Simulation summary

formula  case  theory  mixing energy relative to isostructural SnGeBi4Se8 and SnGeSb4Se8 sheets [meV per atom]
SnGeBi2Sb2Se8  sheet  MACE-MPA-0 (machine-learned potential)  0.191